Computed values

monoclinic ZrO2 (P21/c), Rh on Zr's site, charge 0, spin 1/2, about C1 symmetry, nucleus: Rh with 6 O at 1.90 to 2.21 Å, part of the defect and with the most spin by HSE (remark: transition-metal guests' couplings missed their lab check; the orbital term is left out, and may be large) => isotropic ¹⁰³Rh hyperfine coupling a 42.6 MHz, anisotropic ¹⁰³Rh hyperfine constant b (A∥ = a + 2b) 23.9 MHz